Simulation summary

HSE12s run on titanium aluminum niobium carbide TiAlNb2C4 [C2/m], (010) slab, d_slab = 6.2 Å finished: work function = 3.79 eV